Simulation summary

r²SCAN+rVV10 run on orthorhombic NiTaB2 (space group Pnma) finished: B_0 = 307 GPa
r²SCAN+rVV10 run on Ca2Mg2As2O (space group I4/mmm) finished: B_0 = 73 GPa
r²SCAN+rVV10 run on pirquitasite (silver zinc tin sulfide) (space group I-4) finished: B_0 = 65 GPa
r²SCAN+rVV10 run on hexagonal InSc2Te (space group P63/mmc) finished: B_0 = 65 GPa
r²SCAN+rVV10 run on CsAsTe2 (space group P21/c) finished: B_0 = 17 GPa
r²SCAN+rVV10 run on orthorhombic Ba2NaO (space group Cmme) finished: B_0 = 11 GPa
r2SCAN run on CeSiBO5 (space group P31) finished: B_0 = 156 GPa
r²SCAN+rVV10 run on tetragonal ZrBa2S4 (space group I4/mmm) finished: B_0 = 63 GPa
r2SCAN run on zinc silicate phase III finished: B_0 = 87 GPa
r²SCAN+U run on rhombohedral Mo7ZrCr8F48 (space group R-3) finished: B_0 = 29 GPa
r²SCAN+D4 run on beta-GaS (space group P63/mmc) finished: B_0 = 34 GPa [observed: bulk modulus 37 GPa]
r²SCAN+rVV10 run on monoclinic UMoO6 (uranyl molybdate) (space group P21/c) finished: B_0 = 27 GPa
r2SCAN run on PdSnSe2 (space group Pmn21) finished: B_0 = 77 GPa
r2SCAN run on hexagonal InLu3N2 (space group P63/mmc) finished: B_0 = 121 GPa
r²SCAN+rVV10 run on orthorhombic SnPd3La4 (space group Pmm2) finished: B_0 = 68 GPa
r2SCAN run on BaCu2Te2 (space group Pnma) finished: B_0 = 52 GPa
r2SCAN run on hexagonal SnTi4Sb (space group P-6m2) finished: B_0 = 118 GPa
r2SCAN run on cubic Ti7Te (space group Fm-3m) finished: B_0 = 114 GPa
r²SCAN+rVV10 run on Zn2SnSiN4 (space group Pmn21) finished: B_0 = 186 GPa
r2SCAN run on tetragonal Al3FeSc4 (space group P4/mmm) finished: B_0 = 81 GPa
r2SCAN run on hexagonal CuErGe (space group P63mc) finished: B_0 = 100 GPa
r²SCAN+rVV10 run on 6H-Ta2Ba4O9 (space group P63/m) finished: B_0 = 87 GPa
PBEsol run on tetragonal CuTh2 (space group I4/mcm) finished: B_0 = 83 GPa
r2SCAN run on orthorhombic Cu7S4 (space group Pnma) finished: B_0 = 90 GPa